Calculated properties

r2SCAN gives the asymmetric 48.9° grain boundary (1 -4 0)/(-10 -2 7) (Σ51) in fcc Ir an excess volume per unit interface area of 0.40 Å and a shortest Ir–Ir interatomic distance of 2.33 Å.
transition-state theory on optB88-vdW//r2SCAN+rVV10 gives dichlorobis(cyclopentadienyl)hafnium adsorbed on a full inhibitor layer of bis(dimethylamino)dimethylsilane (bound by SiMe2(NMe2)2 + H* → SiC4H12N* + C2H7N; 1.7 per nm²), less one molecule per cell, on amorphous HfO2 with 6.7 OH/nm² (1.19 nm² supercell) (remark: not checked against measurements; one patch of a glass that a learned potential made; with estimated vibrations) an Ea(molecular desorption, 250 °C) in the Arrhenius rate law of 1.44 eV, a log10 of the first-order rate constant for molecular desorption in s⁻¹ at 150 °C of 0.5, a log10 of the first-order rate constant for molecular desorption in s⁻¹ at 250 °C of 3.8 and a log10 of the first-order rate constant for molecular desorption in s⁻¹ at 350 °C of 6.0.
DD-PBE0 gives F at an interstitial site in amorphous In-Ga oxide (In:Ga = 1:2 at. ratio) (Fermi level at the conduction band edge, relative to ½F2) (remark: a learned potential made the glass; not checked against measurements) a root-mean-square deviation of the formation energy from its site average, charge -1 of 0.29 eV.
HSE06 gives a Si dangling bond (backed by two N and one O) near the interface of Si4O5N2 on Si(001) (4.1 Å into the amorphous Si4O5N2 from interface 1, total charge 0, reaction: Si-H → bare Si + H on a nearby anion) (remark: one path at one site in one model; an end point may not be fully relaxed; the path dips below its start; not checked against measurements) an energy of the final state relative to the initial state of 0.34 eV.
HSE06 (partly with r2SCAN force constants) + T-matrix and Boltzmann transport predicts that the N vacancy in zinc-blende BN (defect charge +3, concentration 1e20 cm⁻³, carrier-phonon scattering not included) (remark: the same calculation in r2SCAN missed its lab check on dopants that give free carriers; the defect's scattering is probably a little low; a lower structure may have been missed; this charge state may not be the stable one) has a defect contribution to the mean phonon scattering rate at 3 THz of 0.87 ns⁻¹, a defect contribution to the mean phonon scattering rate at 4 THz of 2.8 ns⁻¹, a defect contribution to the mean phonon scattering rate at 6 THz of 15 ns⁻¹, a defect contribution to the mean phonon scattering rate at 8 THz of 51 ns⁻¹, a defect contribution to the mean phonon scattering rate at 12 THz of 340 ns⁻¹ and a defect contribution to the mean phonon scattering rate at 16 THz of 320 ns⁻¹.
ωB97M-V/SMD//B3LYP-D4 with no outer waters and a literature proton hydration energy predicts that the aqueous-phase conversion of [Ni(C2HO4)(H2O)5]⁺ to [Ni(C2O4)(H2O)4] with release of H2O and H⁺ (ligand, in any protonation state: oxalate) (remark: this method missed its lab check; the method's mean absolute error on like measurements is 4.1 log units) has a negative base-10 logarithm of the acid dissociation constant at 25 °C of -3.3 and a ΔG°_rxn(25 °C) of -18.8 kJ/mol.
ωB97X-D3(BJ) predicts that gaseous Li(OH)⁺ (doublet, cation of: hydroxolithium) has a distance between the lithium and oxygen atoms of 1.900 Å.
transition-state theory on optB88-vdW//r2SCAN+rVV10 gives the reaction [C2H3O2]* + Hf(NMe2)4 → NMe2* + [C2H3O2]Hf(NMe2)3* (Hf(NMe2)4 = tetrakis(dimethylamido)hafnium) at a full inhibitor layer of acetic acid (bound by AcOH → C2H3O2* + ½ H2; 7.6 per nm²) on bare Ru(0001) (1.57 nm² cell, gas at 10 Pa) (remark: not checked against measurements; from a constrained structure, not a true saddle; its electronic state is in doubt; with estimated vibrations) a log10[k(250 °C)/s⁻¹] for the adsorbed precursor state reacting of -40.6.
DD-PBE0 on HSE06 geometries predicts that Zn on Al's site in alpha-Al2O3 in R-3c (charge 0, spin 1/2, about C1 symmetry, nucleus: Zn with 6 O at 1.92 to 2.12 Å, part of the defect, 2.08 Å from the atom with the most spin) (remark: the isotropic part lacks core polarization) has a ⁶⁷Zn Fermi contact parameter a of -69.5 MHz and a Zn-67 anisotropic HFCC A_dip (A∥ = A_iso + 2A_dip) of 17.3 MHz.
CCSD(T)//ωB97X-D3(BJ) gives the gas-phase dissociative ionization e⁻ + HMe-amd → Me-amd⁺ (rearranged) + H + 2 e⁻ (parent molecule: N,N'-dimethylacetamidine) a thermochemical onset at 0 K of 12.28 eV.
r2SCAN predicts that an O atom (bonded to 1 Ga and 2 Zn; 2.75 Å from the defect) at interstitial H (charge -1; as a hydroxyl; nearest metals Zn at 2.4 Å, Zn at 2.4 Å, Zn at 2.6 Å, Zn at 2.6 Å and Zn at 3.3 Å) in amorphous Ga-Zn oxide (Ga:Zn = 1:5) (remark: such values missed their lab check; a learned potential made the glass; it may ionize in a larger cell; metals trap two of the electrons, and in HSE06 such forms are almost never as stable as charge +1; includes a lasting rearrangement of the glass) has a ¹⁷O C_Q of 3.97 MHz and an electric-field-gradient (EFG) asymmetry η of 0.24.
vdW-DF2 gives BuSH adsorbed on bare W(110) (adsorbed without dissociation, 0.88/nm²) (remark: the same calculation in r2SCAN+rVV10 missed its lab check; at best metastable, as a reacted form is lower in r2SCAN+rVV10) an energy of adsorption, negative when adsorption is favorable of -1.11 eV.
r2SCAN predicts that C on O's site next to N on O's site in bixbyite In2O3 in Ia-3 (charge +3, C1 symmetry, atom: the defect's N, with 1 C and 3 In as neighbours) has a highest single-atom vibrational wavenumber with all other atoms frozen of 1050 cm-1, an Einstein wavenumber along the intermediate principal axis (all other atoms fixed) of 656 cm-1 and an Einstein wavenumber along the softest principal axis (all other atoms fixed) of 393 cm-1.
r2SCAN+rVV10 gives polar orthorhombic (Pca2_1) ZrO2, Al on 3.12% of cation sites, Gd on 3.12% of cation sites, compensating O vacancies on 1.56% of O sites (all stresses relaxed to zero, one SQS model Zr30AlGdO63, homogeneous (not domain-wall) switching with polar and spacer layers swapped) (remark: not checked against measurements) a switching barrier Eb of 25.7 meV per formula unit, an energy of the switched state referenced to the as-built state, dopants staying on the same sites of 21.8 meV per formula unit and a Ps = ΔP/2 along the c axis of 44.1 μC/cm².
HSE06 + transition-state theory with a kT/h prefactor gives O vacancy in the vicinity of the a-InGaZnO4/a-HfO2 interface (2.4 Å into the amorphous InGaZnO4 from interface 1, total charge +1, reaction: H in the O vacancy → the vacancy + H on a nearby anion) (remark: one path at one site in one model; the products have a lower arrangement; not checked against measurements) a common logarithm of the zero-point-corrected back-reaction rate in s⁻¹ at 125 °C of 8.2 and a common logarithm of the zero-point-corrected back-reaction rate in s⁻¹ at 400 °C of 10.4.
r2SCAN-D4//ωB97X-D3(BJ) gives the formation of the AlH(OH)⁺/H⁻ ion pair in electron collisions with free AlH2(OH) molecules (remark: not checked against measurements) a thermochemical onset at 0 K of 9.96 eV.